DFT results

a-InGaZnO4 at a low density of 4.75 g/cm³, O atom (neighbours Ga at 1.81 Å (which has 4 O), Zn at 1.90 Å (4 O), Zn at 1.92 Å (4 O)), no defects, quench #5 / LAK ΔSCF on r2SCAN geometries (remark: not checked against measurements; a learned potential made the glass) / core-level O 1s binding-energy shift (relative to its element's mean in the defect-free film) 0.25 eV
α-cristobalite SiO2(101) surface with 4.9 single silanol groups per nm², O atom (in C2H6InO3; bonded to O and In; accepting an H bond from O) of the adsorbed product of the step O-InMe2* + O3 → O-InMe(OOOMe)* (earlier: InMe3 binds at O-H and loses Me as CH4), surface coverage 0.61 nm⁻² / PBEsol ΔSCF on r2SCAN+rVV10 geometries (remark: not checked against measurements; the product may have lower forms) / core-level O 1s binding-energy shift (relative to O bonded to O in gaseous O3) -3.76 eV
metal-insulator-metal structure with Pt(111) electrodes and an amorphous SiO2 dielectric, O atom (bonded to 2 Si at 1.61 to 1.62 Å with an angle of 169°; 4.9 Å into the amorphous SiO2 from the electrode's outer plane) in a stack / r2SCAN ΔSCF (remark: atoms' shifts narrowly missed their lab check; one small model of the interface; the stack has a lower, rebuilt form; the shift's zero is unsure by a few tenths of an eV) / core-level O 1s binding-energy shift (relative to the mean line 3 to 5.5 Å from the metal in the amorphous SiO2) 0.24 eV
amorphous phase of In-Ga-Zn-O with 3:1:2 cation stoichiometry, O atom (neighbours Zn at 1.98 Å (which has 5 O), In at 2.06 Å (5 O), In at 2.18 Å (5 O); 3.78 Å from the defect) at an O vacancy holding one H (charge -1; as H on metal; the missing O was bonded to 3 In; nearest metals In at 1.5 Å, In at 2.2 Å, Ga at 2.5 Å, In at 2.7 Å and In at 3.5 Å) / HSE06 ΔSCF on r2SCAN geometries (remark: not checked against measurements; a learned potential made the glass; it may ionize in a larger cell; metals trap two of the electrons, and in HSE06 such forms are almost never as stable as charge +1; includes a lasting rearrangement of the glass; without the cell's charged background, about 0.2 eV higher per unit of positive charge) / core-level O 1s binding-energy shift (relative to its element's mean in the defect-free film) -0.93 eV